Simulation summary

[DFT (LDA)] Zn2Ni3Y (space group Cmmm, No. 65), neutral missing Ni atom (VNi) (12-fold site), 36-atom simulation cell: density of states within about 0.4 eV of the Fermi level = 0.643 states/eV per atom
[DFT-r2SCAN] Zn2Pt3Ti2 (0001) (space group R-3m, No. 166), 13.2 Å thick: surface energy = 0.96 J/m2
[DFT-HSE06] Hg2Cd3SeTe4 (space group R3m, No. 160), neutral missing Cd atom (VCd) (next to 4 Te), supercell size: 40 atoms, reference: pure elements (remark: doubtful: it includes the strain energy of another functional's geometry): formation energy = 3.22 eV
[DFT-r2SCAN] Sn2HfGeO8 (space group Cmmm, No. 65), neutral missing Sn atom (VSn), 24-atom simulation cell: mean outward shift of the defect site's first shell of neighbours = 0.121 Å, largest shift of a host atom = 0.748 Å
[MACE-MPA-0 (machine-learned potential)] TaV2Mn3 (space group P4/mmm): lowest optical phonon at the zone centre (negative if imaginary) = 94.36 cm⁻¹
[DFT-PBEsol] Pt5Rh, slab model of the (100) surface, thickness ≈ 10 Å, Pd substituted for the outermost Pt: work function = 5.17 eV
[MS-B86bl] Ti2MoAl (space group P4/mmm), neutral Al-on-Ti antisite, 32-atom cell, from the pure elements (remark: doubtful: it includes the strain energy of another functional's geometry): formation energy = 0.44 eV
[rVV10] MoTaV2S8 (space group P-6m2, No. 187), Cl incorporated on the S sublattice (Cl_S) (site 4 of 4), substitution level 1/24: lattice constant a = 3.251 Å, lattice constant c = 24.44 Å, mean distance from the doped site to its 3 nearest neighbours = 2.554 Å, change in volume per atom = -0.175 %
[AM05] monoclinic wolframite-type cupric tungstate (001), 7.5 Å thick (remark: not the ground state): density of states within about 0.2 eV of the Fermi level = 0.536 states/eV per atom
[DFT-PBEsol] Cd2CaCs2S4 (010) (space group C2/m, No. 12), 4.2 Å thick: ionization energy = 4.40 eV
[optB88-vdW] Zn7PdCa2 (space group C222, No. 21), Y incorporated on the Ca sublattice (YCa), substitution level 1/6 (remark: doubtful): density of states within about 0.4 eV of the Fermi level = 0.426 states/eV per atom
[optB88-vdW] Rh4TiCa2As3 (space group P-4m2, No. 115), neutral Rh self-interstitial (Rh_i), supercell size: 30 atoms, reference: pure elements (remark: doubtful: it includes the strain energy of another functional's geometry): formation energy = 1.47 eV
[DFT-r2SCAN] ZnRhY (10-10) (space group P-62m, No. 189), 6.1 Å thick: work function = 3.31 eV
[DFT-PBEsol] AlIn4Ti5 (space group P4/mmm, No. 123): formation energy = -0.26 eV/atom
[r2SCAN+rVV10] iron(IV) chloride (FeCl4) (space group Cmmm, No. 65), neutral Fe self-interstitial (Fe_i), 30-atom simulation cell (remark: doubtful: the moment doesn't fit the electron count, so bands are partly filled on this k-mesh): net spin moment of the cell = 4.862 μB, largest spin moment on one atom = 3.978 μB
[DFT-HSE06] NaCsTe (100) (space group P4/nmm, No. 129), 7.9 Å thick: electron affinity = 1.96 eV